Q: What does r²SCAN give for AgCuH4Rb2 [Fddd]?
A: The Rb 4p orbital occupancy per atom is 6.0, the centroid of the occupied Rb 4p PDOS (E_VBM = 0) is -11.94 eV, the Cu 3d orbital occupancy per atom is 9.8, the centroid of the occupied Cu 3d PDOS (E_VBM = 0) is -1.89 eV, the Ag 4d orbital occupancy per atom is 9.8 and the centroid of the occupied Ag 4d PDOS (E_VBM = 0) is -4.20 eV.

Task: estimate the r²SCAN result for NiPtPuU [F-43m].
Answer: magnetic moment 0.0 μB per atom